{"compound": "Ir3Si2 (iridium silicide)", "space_group": "P-3m1", "method": "PET-OMat-S (machine-learned potential)", "ΔE_f [eV atom⁻¹]": -0.62}
{"compound": "Ti5Mo3", "space_group": "Pmm2", "method": "GGA-PBEsol", "ΔE_f [eV atom⁻¹]": -0.06}